DFT results

Compound; Space group; Functional; B_0 [GPa]
Ag1 Ge1 Ti6; P-6m2; PET-OMat-S (machine-learned potential); 117
C1 V3; Cmcm; DFT-PBEsol; 264
Bi1 O1 Se1; I4/mmm; DFT-PBEsol; 78
Pt2 Rh1 Ti3; P4/mmm; DFT-PBEsol; 214
Ca1 La2 Li3; P4/mmm; DFT-HSE06; 20
ordered Sc₀.₈Al₀.₂N; I4/m; DFT-r2SCAN; 219
Mg6IrCu2; P-3m1; PET-OMAD-S (machine-learned potential); 62
CoAl2; Fm-3m; MACE-MPA-0 (machine-learned potential); 109
In1 Se3 Y1; P3m1; MACE-MPA-0+D3(BJ) (machine-learned potential); 32
Al2 Li1 Nb1 O6; R3; MACE-MPA-0 (machine-learned potential); 139
Ga2 Lu1 Te6 Y1; Cm; PET-MAD-S 1.6+D3(BJ) (machine-learned potential); 27
Au1 Cu4 Sc1; F-43m; DFT-HSE06; 125